crystal & symmetry & functional & result \\
\hline
AlAg$_2$BSe$_4$ & I$\bar{4}$ & DFT (r2SCAN) & single-crystal elastic constant C11 94.1 GPa; single-crystal elastic constant C12 57.2 GPa; single-crystal elastic constant C13 57.9 GPa; single-crystal elastic constant C33 78.5 GPa; single-crystal elastic constant C44 15.8 GPa; single-crystal elastic constant C66 30.4 GPa \\
Ba8Ag2Zn & C2/m & DFT (r2SCAN) & single-crystal elastic constant C44 6.5 GPa; single-crystal elastic constant C55 4.1 GPa; single-crystal elastic constant C66 9.1 GPa; single-crystal elastic constant C15 -1.5 GPa; single-crystal elastic constant C25 -0.3 GPa; single-crystal elastic constant C35 -1.8 GPa \\
SnZn$_3$Ba$_2$Ge$_4$ & P$\bar{4}$m2 & DFT (r2SCAN) & single-crystal elastic constant C11 78.1 GPa; single-crystal elastic constant C12 60.5 GPa; single-crystal elastic constant C13 31.2 GPa; single-crystal elastic constant C33 98.4 GPa; single-crystal elastic constant C44 42.8 GPa; single-crystal elastic constant C66 28.5 GPa \\
TaGaZn$_2$N$_4$ & Pmn2$_1$ & DFT (r2SCAN) & single-crystal elastic constant C44 65.2 GPa; single-crystal elastic constant C55 67.9 GPa; single-crystal elastic constant C66 69.1 GPa \\
NbTa$_4$C$_4$ & I4/m & DFT (r2SCAN) & single-crystal elastic constant C11 549 GPa; single-crystal elastic constant C12 167 GPa; single-crystal elastic constant C13 120 GPa; single-crystal elastic constant C33 630 GPa; single-crystal elastic constant C44 150 GPa; single-crystal elastic constant C66 184 GPa \\
Ga$_2$NiLa$_8$ & C2/m & DFT (r2SCAN) & single-crystal elastic constant C46 5.2 GPa \\
Eu(NO$_{3}$)$_{3}$ & P2$_{1}$/c & r2SCAN+rVV10 & single-crystal elastic constant C46 -1.0 GPa \\
AlNbZr$_2$ & Cmcm & DFT (r2SCAN) & single-crystal elastic constant C44 28.8 GPa; single-crystal elastic constant C55 55.3 GPa; single-crystal elastic constant C66 33.8 GPa \\